Computed values

tetragonal ordered Hf₀.₈Zr₀.₂C [I4/m, No. 87], (110) surface, 10.3-Å-thick slab | r2SCAN | γ_surf 2.83 J m⁻²
monoclinic BiRuAs [P2₁/c, No. 14], (010) surface, 6.4-Å-thick slab | PBEsol | γ_surf 1.08 J m⁻²
rhombohedral GaPdO₂ [R3̄m, No. 166], (101̄0) surface, 8.4-Å-thick slab | HSE06 (remark: doubtful: it includes the strain energy of another functional's geometry) | γ_surf 1.91 J m⁻²
tetragonal SnTa₈ [I4/mmm, No. 139], (100) surface, 9.8-Å-thick slab | PBEsol | γ_surf 3.17 J m⁻²